AgAlClBr3 (#1)
functional: DFT-PBEsol
directional harmonic mean hole mass ⟨1/m_h*⟩⁻¹: 2.004 mₑ